Calculated properties

GaN with 25% cation-site Y doping in the layered-hexagonal (h-BN-type) phase, layers held planar, no applied stress, one SQS realization with cell contents Ga36Y12N48
functional: DFT-LDA
remark: not checked against measurements
energy relative to the wurtzite-type (B4) structure: 294.0 meV per formula unit

zinc blende AlN with Mg on 12.5% of the cation sites and Ti on 12.5% of the cation sites, stress-free, one quasi-random Al36Mg6Ti6N48 cell
functional: DFT-LDA
remark: not checked against measurements
energy relative to the wurtzite-type (B4) structure: 33.6 meV per formula unit

layered hexagonal (held flat) Al0.83Sc0.17N with In on 2.08% of the cation sites, stress-free, one quasi-random Al39Sc8InN48 cell
functional: r2SCAN meta-GGA
remark: not checked against measurements
energy relative to the wurtzite-type (B4) structure: 168.3 meV per formula unit

Sc-substituted AlN in the zinc blende structure, with a Sc cation site fraction of 16.7%, no applied stress, one SQS realization with cell contents Al40Sc8N48
functional: DFT (PBEsol)
remark: not checked against measurements
energy relative to the wurtzite-type (B4) structure: 87.1 meV per formula unit

rock salt GaN with Y on 8.33% of the cation sites, stress-free, one quasi-random Ga44Y4N48 cell
functional: r2SCAN+rVV10
remark: this method missed its lab check
energy relative to the wurtzite-type (B4) structure: 745.7 meV per formula unit

rocksalt-structured GaN with 4.17% of its cation sites taken by Zn and 2.08% by Nb, no applied stress, one SQS realization with cell contents Ga45Zn2NbN48
functional: DFT (PBEsol)
remark: the same calculation in r2SCAN+rVV10 missed its lab check
energy relative to the wurtzite-type (B4) structure: 802.4 meV per formula unit

h-BN-like bulk GaN (layers kept flat) with 25 cat.% Sc overall and alternating Sc-containing and Sc-free basal planes, fully relaxed Ga36Sc12N48 supercell
functional: HSE06 on r2SCAN+rVV10 geometries
remark: not checked against measurements
energy relative to the wurtzite-type (B4) structure: 291.1 meV per formula unit

B-substituted Al0.67Sc0.33N in the rocksalt structure (B cation-site fraction 8.33%), no applied stress, one SQS realization with cell contents Al28Sc16B4N48
functional: r2SCAN meta-GGA
remark: the same calculation in r2SCAN+rVV10 missed its lab check
energy relative to the wurtzite-type (B4) structure: 198.7 meV per formula unit

Sc-substituted GaN (layered hexagonal, no buckling allowed, 41.7 cation% Sc in total, packed plane by plane into adjoining basal planes), fully relaxed Ga28Sc20N48 supercell
functional: DFT (PBEsol)
remark: not checked against measurements
energy relative to the wurtzite-type (B4) structure: 133.0 meV per formula unit

rocksalt-structured GaN with 16.7% of its cation sites taken by Mg and 8.33% by Nb, no applied stress, one SQS realization with cell contents Ga36Mg8Nb4N48
functional: HSE06 on r2SCAN+rVV10 geometries
remark: the same calculation in r2SCAN+rVV10 missed its lab check
energy relative to the wurtzite-type (B4) structure: 607.5 meV per formula unit

layered hexagonal (held flat) Ga0.75Sc0.25N with Lu on 2.08% of the cation sites, stress-free, one quasi-random Ga35Sc12LuN48 cell
functional: DFT-LDA
remark: not checked against measurements
energy relative to the wurtzite-type (B4) structure: 239.3 meV per formula unit

layered hexagonal (held flat) GaN with Sc on 20.8% of the cation sites, stress-free, one quasi-random Ga38Sc10N48 cell
functional: r2SCAN+rVV10
remark: not checked against measurements
energy relative to the wurtzite-type (B4) structure: 303.8 meV per formula unit

Y-substituted Al0.75Sc0.25N in the rocksalt structure (Y cation-site fraction 4.17%), no applied stress, one SQS realization with cell contents Al34Sc12Y2N48
functional: r2SCAN+rVV10
remark: this method missed its lab check
energy relative to the wurtzite-type (B4) structure: 192.4 meV per formula unit

sphalerite-structure GaN:(Mg,Si) with 8.33 at.% Mg and 8.33 at.% Si relative to all cations, no applied stress, one SQS realization with cell contents Ga40Mg4Si4N48
functional: DFT-LDA
remark: not checked against measurements
energy relative to the wurtzite-type (B4) structure: -10.2 meV per formula unit

Ca-Ti co-doped h-BN-like GaN (25% Ca, 25% Ti of cation sites), constrained to be planar, no applied stress, one SQS realization with cell contents Ga24Ca12Ti12N48
functional: DFT-LDA
remark: not checked against measurements
energy relative to the wurtzite-type (B4) structure: 161.8 meV per formula unit

Be-substituted ZnO in the zinc blende structure, with a Be cation site fraction of 16.7%, no applied stress, one SQS realization with cell contents Zn40Be8O48
functional: HSE06 on r2SCAN+rVV10 geometries
remark: not checked against measurements
energy relative to the wurtzite-type (B4) structure: 18.8 meV per formula unit